Calculated properties

gaseous LaCl2(PH3), name: dichloro(phosphine)lanthanum by ωB97M-V//ωB97X-D3(BJ) (remark: not checked against measurements; a ground state's spin is unsure) -> EA (adiabatic) 0.89 eV
elementary step AlI* → Al* + I* on Al/Sc-terminated Al$_{3}$Sc(111) by rev-vdW-DF2 (remark: this method missed its lab check) -> forward barrier E$_{a}$,fwd, referenced to the adsorbed reactant 0.03 eV, apparent activation energy relative to the gas-phase reactant -2.09 eV
breakdown of CHC(O)CHCCHC already adsorbed on ruthenium (0001) into CCHCCHCO* and CH* by harmonic transition-state theory on r2SCAN+rVV10//rev-vdW-DF2 (remark: the same calculation in rev-vdW-DF2 missed its lab check on barriers) -> log₁₀ of the forward rate constant k$_{f}$ (s⁻¹) at 200 °C 10.0, log₁₀ of the forward rate constant k$_{f}$ (s⁻¹) at 300 °C 10.7, log₁₀ of the forward rate constant k$_{f}$ (s⁻¹) at 400 °C 11.2, base-10 logarithm of the per-site reverse rate constant in s⁻¹ at 300 °C and unit coverages 2.4
C (space group Fd-3m), interstitial S, in the lowest form on its migration path by DFT (PBEsol) (remark: the same calculation in r2SCAN missed its lab check) -> minimum principal component of the elastic dipole tensor for q = 0 (positive = expansive) 23.9 eV, median of the three elastic dipole tensor eigenvalues for the defect with charge 0 (positive when the crystal tends to expand) 33.1 eV, P$_{1}$ in the 0 charge state (elastic dipole principal values ordered P$_{1}$ ≥ P$_{2}$ ≥ P$_{3}$, positive for dilatation of the crystal) 85.3 eV
zinc and silicon co-doped zinc blende GaN, 8.33 at.% Zn and 8.33 at.% Si on the cation sublattice, stress-free, one quasi-random Ga40Zn4Si4N48 cell by DFT (r2SCAN) (remark: not checked against measurements) -> a-axis lattice parameter 4.477 Å
amorphous SiO$_{2}$ film surface with an areal OH density of 4.1/nm², MoCl5 adsorbed on a full inhibitor layer of (tert-butyl)(dimethylamino)dimethylsilane (bound by SiMe2(tBu)(NMe2) + H* → SiC6H15* + C2H7N; 2.1 per nm²), less one molecule per cell,, 1.45 nm² cell by r2SCAN+rVV10 (remark: one patch of a glass that a learned potential made; the slab has a lower form) -> shortest adsorbate–surface Cl–H distance (Cl of the adsorbate, H of the surface) 2.56 Å, shortest adsorbate–surface Mo–O distance (Mo of the adsorbate, O of the surface) 2.24 Å, vertical distance of the precursor's Mo above the undisturbed layer's highest heavy atom -1.8 Å, Bader charge of the adsorbate -0.08 e
beta-Si$_{3}$N$_{4}$, vacancy–oxygen defect pair (V$_{\mathrm{Si}}$–O$_{\mathrm{i}}$), charge -3, spin 1/2, about Cs symmetry, nucleus: Si with 4 N at 1.73 to 1.75 Å, 2.86 Å from the atom with the most spin by PBEsol on HSE06 geometries -> local spin population from Voronoi analysis 0.003 electrons
amorphous InGaZnO$_{4}$ cooled from the melt at 3 K/ps, O atom (bonded to 1 In and 2 Ga; 3.84 Å from the defect) at interstitial H (charge +1; as a hydroxyl; nearest metals Zn at 2.6 Å, Ga at 2.6 Å, Zn at 2.7 Å, In at 2.8 Å and In at 3.2 Å) by HSE06 on r2SCAN geometries (remark: such values missed their lab check; a learned potential made the glass; includes a lasting rearrangement of the glass) -> electric quadrupole coupling constant C_Q of the O-17 nucleus 6.02 MHz
atomic F adsorbed on Ni-terminated δ-Ni$_{2}$Si(100) (axes b < a < c), 1.05 nm² cell by rev-vdW-DF2 (remark: the surface itself rearranges) -> eΦ at an adsorbate coverage of 5.7 per nm² 6.33 eV, q$_{Bader}$ per adsorbate (average, 5.7 nm⁻²) -0.84 e, eΦ at an adsorbate coverage of 7.6 per nm² 6.75 eV, q$_{Bader}$ per adsorbate (average, 7.6 nm⁻²) -0.83 e, eΦ at an adsorbate coverage of 9.6 per nm² 6.65 eV, q$_{Bader}$ per adsorbate (average, 9.6 nm⁻²) -0.83 e
gaseous CrS3, name: chromium trisulfide by binary-encounter-Bethe (BEB) theory on Hartree-Fock orbitals with an ωB97M-V threshold (remark: not checked against measurements; its ionization threshold is unsure; Hartree-Fock's electronic state may differ from DFT's; spin-contaminated) -> total EI cross section (70 eV) 12.6 Å², total EI cross section (100 eV) 12.1 Å², total EI cross section (200 eV) 9.50 Å², total EI cross section (500 eV) 5.56 Å², total EI cross section (1000 eV) 3.37 Å²
free pair of neutral germanium and cesium atoms, lowest electronic state found, relative to the separate atoms by scalar-relativistic PBE0 (remark: not checked against measurements) -> interatomic potential at 1.3 Å 64.23 eV, interatomic potential at 1.4 Å 44.50 eV, interatomic potential at 1.5 Å 30.79 eV, interatomic potential at 1.6 Å 21.24 eV, interatomic potential at 1.8 Å 9.956 eV, interatomic potential at 2 Å 4.452 eV
amorphous TiO$_{2}$ film surface with an areal OH density of 4.1/nm², RuO4 adsorbed, 1.46 nm² cell by transition-state theory on HSE06-D3(BJ)//r2SCAN+rVV10 (remark: not checked against measurements; one patch of a glass that a learned potential made) -> Arrhenius desorption activation energy of the intact molecule at 250 °C 0.49 eV, log10 of the rate coefficient for molecular desorption in s⁻¹ at 150 °C 10.3, log10 of the rate coefficient for molecular desorption in s⁻¹ at 250 °C 11.4, log10 of the rate coefficient for molecular desorption in s⁻¹ at 350 °C 12.2, log10 of the rate coefficient for molecular desorption in s⁻¹ at 450 °C 12.7